First-principles data

| Formula | Case | Theory | Remark | Result |
|---|---|---|---|---|
| Ge(110):H (1 H per top Ge) | etch step (*Ge)(*GeH)2Ge(OH) + H2O(g) + H2O(g) → (*Ge)(*GeH)Ge(OH)2 + *GeH2 + H2O(g) (H2O breaking the Ge-Ge chain bond, with a second H2O as the proton's relay), 1.36 nm² cell | r²SCAN+rVV10 | - | change in the slab's outward dipole per simulation cell on going from the unreacted surface to the saddle point 0.28 e Å; post-reaction outward dipole of the simulation cell minus that of the pre-reaction surface (any gas-phase product excluded) 0.06 e Å |
| OH/H-terminated Si₀.₅Ge₀.₅(100) (OH on Si and H on Ge in each dimer, alternating sides of the row) | etch step (*Ge)2(*GeH)Si(OH) + HF(g) + HF(g) → (*Ge)2SiF(OH) + *GeH2 + HF(g) (HF breaking the Si-Ge dimer bond, with a second HF as the proton's relay), at the Si that starts bonded to O at 1.66, Ge at 2.39, Ge at 2.39 and Ge at 2.46 Å, whose 2.46 Å bond breaks, 1.22 nm² cell | r²SCAN+rVV10 | one random arrangement of the alloy | post-reaction outward dipole of the simulation cell minus that of the pre-reaction surface (any gas-phase product excluded) -0.02 e Å |